Computed values

Crystal  Symmetry  Case  Functional  Result
Ti$_4$Sc$_2$O$_{11}$  C2/m, No. 12  -  HSE06  computed E$_g$^dir 4.389 eV
Ca2ScO3Cl  P4/nmm  on the lattice of Sr2ScO3Cl  r2SCAN  average distance from each atom to its closest neighbor 2.228 Å; average distance from the Ca site to its first coordination shell 2.413 Å